Calculated properties

- La4Bi3Te in I4/mmm, Fe substituting for Bi (site 1 of 2), 1 in 12: DFT (r2SCAN) DOS near E_F (about ±0.4 eV) 0.327 states/eV per atom